DFT results

Compound & Symmetry & System & Functional & Threshold energy for strong absorption (10 per micrometer) [eV] & R at 589 nm [%] & Refractive index at 589 nm & Extinction coefficient at 589 nm & Refractive index at 193 nm & Extinction coefficient at 193 nm \\
\hline
Rb2SnH5F & I4mm & +2.25% uniaxial strain along [100], other dimensions held & DFT (r2SCAN) & 4.989 & 7.153 & 1.730 & 0.000 & 2.220 & 0.817 \\